| Compound | Space group | Method | Calculated energy gap [eV] |
|---|---|---|---|
| CsPbIBr2 | #36 | revM11 | 8.22 |